Computed values

## NbMoSSe3 (space group P3m1), +1% biaxial strain in the (0001) plane
DFT (LDA) results
DOS within ~0.2 eV of EF: 0.459 states/eV per atom

## AlNbO4 (space group P-4m2), at 10 GPa
GLLB-SC results
remark: doubtful
effective mass of electrons: 1.04 m_e